First-principles data

Within DD-r2SCANH, CsLi2BiBr6 (R-3) is found to have a theoretical widest band gap in the vicinity of the Fermi level of 5.555 eV and a theoretical HOMO-LUMO gap of 5.555 eV.
Ti2Ru (Cmcm) was studied in vdW-DF-cx, where its electronic DOS in a window of about ±0.2 eV centered on the Fermi energy equals 0.807 states/eV per atom.
Within DFT-PBEsol, the (110) surface of TiV2Ir (F-43m) (8.5 Å film) is found to have a surface formation energy of 2.9 J m⁻².
Within r2SCAN+D3(BJ)-ATM, Sc3GaAlN5(010) surface (Imm2) (film thickness 6.6 Å) is found to have an ionisation energy of 4.2 eV.